Calculated properties

Q: What does hybrid DFT (HSE06) give for the (010) Bi<sub>2</sub>O<sub>2</sub>Se<sub>3</sub>Sr<sub>2</sub> surface (space group C2/m) (film 8.1 angstroms in thickness)?
A: The EA is 2.64 eV.

Task: estimate the DFT (PBEsol) result for the (001) CsGaHg<sub>2</sub>Te<sub>4</sub> surface (space group I222) (film 4.7 angstroms in thickness).
Answer: EA 3.22 eV

Q: What does DFT (r2SCAN) give for a two-dimensional (2D) nanosheet of Ga<sub>2</sub>SSe?
A: The EA is 3.55 eV.

Q: What does DFT (r2SCAN) give for the (010) La<sub>2</sub>N<sub>4</sub>W surface (space group Fddd) (film 8.0 angstroms in thickness)?
A: The EA is 3.20 eV.